When Co4Ni4Si3Ge (Pm) is calculated with PET-OMat-S (machine-learned potential), the E_f is -0.42 eV atom⁻¹.